First-principles data

At the SevenNet-l3i5 (machine-learned potential) level, Sr2FeO3H (space group Immm) (remark: without LO-TO splitting) shows a highest zone-center phonon of 1501 cm⁻¹.